First-principles data

| formula | case | functional | remark | (0/-1) charge transition level above the VBM of GaN [eV] | (0/-1) charge transition level below the CBM of GaN [eV] | E(0/-1) − E<sub>V</sub>, with E<sub>V</sub> of amorphous SiO<sub>2</sub> [eV] | CTL (0/-1) depth below the a-SiO<sub>2</sub> CBM [eV] | (-1/-2) charge transition level above the VBM of GaN [eV] | (-1/-2) charge transition level below the CBM of GaN [eV] |
|---|---|---|---|---|---|---|---|---|---|
| Ga vacancy near the interface between SiO<sub>2</sub> and GaN(1-100) | 4.3 Å deep in GaN, measured from interface 2, 4-fold coordinated by N | HSE06 | one site in one model; this method missed its lab check | 1.36 | 1.85 | 2.63 | 4.84 | 1.87 | 1.34 |